Computed values

| Formula | System | Functional | Remark | Result |
|---|---|---|---|---|
| native oxide of molybdenum, modeled as amorphous MoO3 with 4.1 OH per nm² | reaction O-H* + HfCl4 → O-HfCl3* + HCl at a full inhibitor layer of butanethiol (bound by BuSH + OH* → C4H9S* + H2O; 4.1 per nm²), less one molecule per cell,, supercell area of 1.46 nm² | r2SCAN+rVV10 | not checked against measurements; from a constrained structure, not a true saddle; one patch of a glass that a learned potential made; the products lie above the transition state | E_TS − E(separated reactants) -0.76 eV; shift of the transition-state energy by the inhibitor, inhibited less uninhibited surface, each at its best site -0.09 eV |
| intermediate 1 for Si-N cleavage of Si(NH2)3-NHSiH3 (Si3N4 cluster model) by H2SO4 in aqueous solution | 3 further explicit waters, etchant at 1 mol/L, its parts already together, associative path; at this point: adduct | B3LYP-D4/C-PCM | - | Si-N bond distance (bond to the leaving group) 1.707 angstrom; Si-O bond length (entering group) 1.908 angstrom; angle θ between the newly formed bond and the bond to the leaving group (LG) 89 degrees |